DFT results

| formula | system | method | remark | infrared intensity (per cell, field normal to the surface) [km/mol] |
|---|---|---|---|---|
| Q³ α-cristobalite SiO₂(101) surface (4.9 SiOH nm⁻²) | band of the symmetric N-C stretch of CH3 bonded to N (2 modes per cell) at the reacting site before the step O-Hf(C5H5)(NMe2)2* → O-HfH(C5H5)(NMe2)* + MeN=CH2 (earlier: HfCp(NMe2)3 binds at O-H and loses NMe2 as HNMe2), cell covering 1.6 square nanometres | GGA-PBEsol | not checked against measurements | 31 |